GGA-PBEsol run on Ga5AlN6 (space group P31m, No. 157) finished: electron effective mass = 0.20 m_e
LDA run on Sn2SSe (space group Pmn21), +3% biaxial strain in the (010) plane, other dimensions held finished: electron effective mass = 0.20 m_e